r2SCAN meta-GGA predicts that TiPt2Al5 (space group I4/mmm, #139) (+1.2% uniaxial strain along [100]) has a density of states within about 0.2 eV of the Fermi level of 0.285 states/eV per atom, an energy relative to the unstrained cell of 1.214 meV/atom and a uniaxial stress, positive in tension of 2.143 GPa.